First-principles data

compound & symmetry & method & remark & result \\
\hline
I41/a SrZnF4(001) on I41/a CaWO4(001) & - & r2SCAN+rVV10 with HSE06 band edges & - & VBM of SrZnF$_4$ relative to CaWO$_4$ -1.65 eV; CBM of SrZnF$_4$ relative to CaWO$_4$ 0.429 eV \\
fergusonite gadolinium niobate (010)/cubic silicon(110), lattice match 2 & - & r2SCAN+rVV10 & - & work of separation (WoS) 1.09 J/m2; minimum interfacial distance 1.73 Å; interface dipole -1.11 eV \\
I41md NbP(101) on F-43m CdSe(110) & - & r2SCAN+rVV10 & this method failed a lab check: work of separation & work of separation (WoS) 1.67 J/m2 \\
I4/mcm Ta2Ni(101) on P21/c NdS2(100) & - & r2SCAN+rVV10 with HSE06 band edges & this method failed a lab check: a barrier's change between two metals on one substrate; 4f levels left out & n-type barrier height -0.328 eV; p-type barrier height 1.35 eV \\
tin disulfide/gallium(II) sulfide bilayer & - & HSE06 with r2SCAN's spin-orbit shift & - & computed energy gap of GaS 3.30 eV; computed energy gap of SnS$_2$ 2.46 eV \\
germanium monosulfide/zirconium trisulfide bilayer & - & r2SCAN+rVV10 with HSE06 band edges & this method failed a lab check: barrier for holes & VBM of ZrS$_3$ relative to GeS -1.12 eV \\
cubic barium stannate (110) with an orthorhombic sodium tetrafluoroaluminate (010) overlayer & - & r2SCAN+rVV10 with HSE06 band edges & - & VBM of NaAlF$_4$ relative to BaSnO$_3$ -3.50 eV; CBM of NaAlF$_4$ relative to BaSnO$_3$ 3.21 eV \\
zinc-blende zinc telluride (110)/orthorhombic dicalcium silicide (011) & - & r2SCAN+rVV10 & - & work of separation (WoS) 1.26 J/m2; minimum interfacial distance 2.28 Å; interface dipole 2.20 eV \\
orthorhombic Rb$_2$PtS$_2$(011) with a hexagonal molybdenum ditelluride (0001) overlayer & - & r2SCAN+rVV10 with HSE06 band edges & - & VBM of MoTe$_2$ relative to Rb$_2$PtS$_2$ -0.495 eV; CBM of MoTe$_2$ relative to Rb$_2$PtS$_2$ -1.70 eV \\
pyrite-type ruthenium ditelluride (110) covered by tetragonal Ti$_5$Te$_4$(100) & - & r2SCAN+rVV10 with HSE06 band edges & this method failed a lab check: a barrier's change between two metals on one substrate & n-type barrier height -0.264 eV; p-type barrier height 0.965 eV \\
Fm-3m TiN(100) on F-43m ScNiSb(110), fit 2 & - & r2SCAN+rVV10 with HSE06 band edges & this method failed a lab check: a barrier's change between two metals on one substrate & n-type barrier height 0.396 eV; p-type barrier height -0.0361 eV \\
cubic aluminum phosphide (110)/tetragonal lead titanate (100) & - & r2SCAN+rVV10 & - & work of separation (WoS) 1.25 J/m2; minimum interfacial distance 1.80 Å; interface dipole 1.38 eV \\
orthorhombic magnesium heptaboride (010) covered by rhombohedral trinickel diselenide (01-12) & - & r2SCAN+rVV10 with HSE06 band edges & this method failed a lab check: a barrier's change between two metals on one substrate & n-type barrier height 1.65 eV; p-type barrier height 0.499 eV \\
tetragonal zirconia(101) covered by fcc platinum(111) & - & r2SCAN+rVV10 with HSE06 band edges & this method failed a lab check: a barrier's change between two metals on one substrate & n-type barrier height 2.63 eV; p-type barrier height 3.07 eV \\
In(101) on Ti-ended Ti2GaC(0001) (211 MAX structure) & - & r2SCAN+rVV10 & - & interfacial cleavage energy 3.11 J/m2; adhesion work (no more than twice the surface energy of the metal) 1.03 J/m2; wetting angle 0 degrees; interlayer distance at the interface 2.36 Å \\
Ti5Si4 & Pnma & DFT (r2SCAN) & - & r2SCAN work of adhesion to Mg(0001) 1.76 J/m2; interface energy γ$_{int}$ with the (0001) face of magnesium from r²SCAN 0.76 J/m2; wetting ratio with the magnesium (0001) surface calculated using the r²SCAN meta-GGA 1.44 \\
α-Pt$_2$Si(100)/monoclinic Ba$_2$ZnO$_3$(001) & - & r2SCAN+rVV10 & this method failed a lab check: work of separation & work of separation (WoS) 1.45 J/m2 \\
hexagonal yttrium diboride (11-20)/hexagonal tungsten mononitride (10-10) & - & r2SCAN+rVV10 & - & work of separation (WoS) 1.96 J/m2; minimum interfacial distance 1.62 Å; contact potential difference Φ(YB$_2$) − Φ(WN) -2.08 eV \\
interface of In$_{0.1875}$Al$_{0.8125}$As$_{0.8125}$Sb$_{0.1875}$ with Ga$_{0.75}$Al$_{0.25}$As grown on GaAs(001) & - & HSE06 + SOC & - & CBM of Ga0.75Al0.25As relative to In0.1875Al0.8125As0.8125Sb0.1875 0.109 eV; VBM of In0.1875Al0.8125As0.8125Sb0.1875 relative to Ga0.75Al0.25As 0.0789 eV; computed energy gap of In$_{0.1875}$Al$_{0.8125}$As$_{0.8125}$Sb$_{0.1875}$ 1.44 eV; computed energy gap of Ga0.75Al0.25As 1.62 eV \\
orthorhombic calcium titanate (010) with a M'-GdTaO$_4$(001) overlayer & - & r2SCAN+rVV10 with HSE06 band edges & 4f levels left out & VBM of GdTaO$_4$ relative to CaTiO$_3$ -0.126 eV; CBM of GdTaO$_4$ relative to CaTiO$_3$ 1.55 eV \\
cubic gallium antimonide (110)/orthorhombic lanthanum yttrium oxide (001) & - & r2SCAN+rVV10 & - & work of separation (WoS) 1.40 J/m2; minimum interfacial distance 1.92 Å \\
tetragonal pentaniobium trisilicide (110)/brownmillerite-type dicalcium aluminate (010) & - & r2SCAN+rVV10 & this method failed a lab check: work of separation & work of separation (WoS) 2.18 J/m2 \\
tantalum(110)/Ti-ended calcium titanate (010) interface & - & r2SCAN+rVV10 with HSE06 band edges & - & n-type barrier height 0.280 eV \\
interface of GaSb$_{0.75}$As$_{0.25}$ with Al$_{0.4375}$Ga$_{0.5625}$As$_{0.5}$Sb$_{0.5}$ grown on InAs(001) & - & HSE06 + SOC & - & CBM of Al0.4375Ga0.5625As0.5Sb0.5 relative to GaSb0.75As0.25 0.283 eV; VBM of GaSb0.75As0.25 relative to Al0.4375Ga0.5625As0.5Sb0.5 0.287 eV; computed energy gap of GaSb0.75As0.25 0.377 eV; computed energy gap of Al$_{0.4375}$Ga$_{0.5625}$As$_{0.5}$Sb$_{0.5}$ 0.947 eV \\
cobalt aluminide (110)/Hf-ended strontium hafnate (101) interface & - & r2SCAN+rVV10 & - & interlayer distance at the interface 2.09 Å \\
trigonal magnesium iodide (0001)/rhombohedral RbErS$_2$(0001) & - & r2SCAN+rVV10 & - & work of separation (WoS) 0.160 J/m2; minimum interfacial distance 3.87 Å; interface dipole 0.610 eV \\
orthorhombic calcium zirconate (100)/trigonal MgAl$_2$C$_2$(10-11) & - & r2SCAN+rVV10 & - & work of separation (WoS) 2.06 J/m2; minimum interfacial distance 1.78 Å; interface dipole -0.291 eV \\
cubic zinc selenide (111)B with a rhombohedral KHoS$_2$(0001) overlayer, lattice match 3 & - & r2SCAN+rVV10 with HSE06 band edges & 4f levels left out & VBM of KHoS$_2$ relative to ZnSe -0.785 eV; CBM of KHoS$_2$ relative to ZnSe 0.0538 eV \\
tetragonal Ti$_5$Se$_4$(110)/tetragonal lithium cyanamide (100) & - & r2SCAN+rVV10 & this method failed a lab check: work of separation & work of separation (WoS) 0.538 J/m2 \\
Fm-3m MgSe(100) on I-42d CdGeAs2(100) & - & r2SCAN+rVV10 with HSE06 band edges & - & VBM of MgSe relative to CdGeAs$_2$ -0.974 eV; CBM of MgSe relative to CdGeAs$_2$ 1.11 eV \\
cubic barium stannate (100) with a PuBr3-type dysprosium chloride (001) overlayer & - & r2SCAN+rVV10 with HSE06 band edges & 4f levels left out & VBM of DyCl$_3$ relative to BaSnO$_3$ -2.02 eV; CBM of DyCl$_3$ relative to BaSnO$_3$ 0.185 eV \\
tetragonal lead titanate (100)/monoclinic hexaindium heptasulfide (101) & - & r2SCAN+rVV10 & - & work of separation (WoS) 0.583 J/m2; minimum interfacial distance 2.15 Å; interface dipole -0.686 eV \\